First-principles data

r2SCAN run on (Ta,Lu)O_x-inserted amorphous SiO2/HfO2 (inserted cations: 75% Ta, 25% Lu) (remark: a learned potential made the glass) finished: ΔV_th = 0.035 V, added thickness = 3.11 Å, (E − E_crystalline oxide) per cation = 0.155 eV
r²SCAN+rVV10 with HSE06 band edges run on 1L-Sb2Te3 supported on Au (111) (remark: this method failed a lab check: a barrier's change between two contacts, against spectra) finished: electron Schottky barrier = -0.0851 eV, hole Schottky barrier = 0.819 eV
r²SCAN+rVV10 run on Fm-3m ZrC(100) on Fm-3m Au(111), fit 2 finished: work of interfacial separation = 2.05 J m⁻², d_min (film–substrate) = 2.15 Å, work function difference (ZrC minus Au) = -1.13 eV
r²SCAN+rVV10 run on PtCoO2 (0001) (R-3m)/ZrIr3 (111) (Pm-3m) junction finished: work of interfacial separation = 6.20 J m⁻², d_min (film–substrate) = 2.74 Å, work function difference (PtCoO2 minus ZrIr3) = 0.576 eV
r²SCAN+rVV10 run on Cu (001)–fluorite-structured BaF2 (111) interface finished: film–substrate separation = 2.25 Å
r²SCAN+rVV10 with HSE06 band edges run on I4/mmm Ca4P2O(001) on Fm-3m NaCl(100) finished: hole barrier from Ca4P2O into NaCl = 4.33 eV, electron barrier from NaCl into Ca4P2O = -0.318 eV
r²SCAN+rVV10 run on Na (110) (Im-3m)/Ti3AlC (110) (Pm-3m) junction, coincidence cell 3 finished: work of interfacial separation = 1.36 J m⁻², d_min (film–substrate) = 2.50 Å, work function difference (Na minus Ti3AlC) = -0.683 eV
r²SCAN+rVV10 run on AgScO2 (0001) (R-3m)/WSe2 (0001) (P6_3/mmc) junction finished: work of interfacial separation = 0.849 J m⁻², d_min (film–substrate) = 2.47 Å, interface dipole potential = -0.00279 eV
r²SCAN+rVV10 run on MoTe2 (0001) (P6_3/mmc)/BeSe (111)A (F-43m) junction finished: work of interfacial separation = 0.402 J m⁻², d_min (film–substrate) = 2.85 Å, interface dipole potential = -0.658 eV
r²SCAN+rVV10 run on Hf2N2S (0001) (P-3m1)/ZrO2 (111) (Fm-3m) junction finished: work of interfacial separation = 2.97 J m⁻², d_min (film–substrate) = 2.09 Å, interface dipole potential = -0.0738 eV
r²SCAN+rVV10 run on Cmcm YSi(111) on Fm-3m Cu(111), fit 2 finished: work of interfacial separation = 2.46 J m⁻², d_min (film–substrate) = 2.30 Å, work function difference (YSi minus Cu) = -1.29 eV
r²SCAN+rVV10 with HSE06 band edges run on LiTaO3 (11-20) (R3c)/ZnPdF6 (11-20) (R-3) interface finished: hole barrier from LiTaO3 into ZnPdF6 = 1.33 eV, electron barrier from ZnPdF6 into LiTaO3 = 2.68 eV